Compound & Space group & Functional & Shear modulus [GPa] & Elastic modulus (E) [GPa] \\
\hline
Mg$_4$Hf$_3$N$_7$ & R3 & r²SCAN & 131 & 320 \\
Mn$_4$CoGe$_3$ & P$\bar{3}$1m & r²SCAN & 58 & 149 \\
K$_2$Sc$_{12}$Ge$_3$P$_2$S$_{10}$ & C2/m & r²SCAN & 38 & 93 \\
SrZrB$_2$S$_6$ & R$\bar{3}$ & r²SCAN & 20 & 54 \\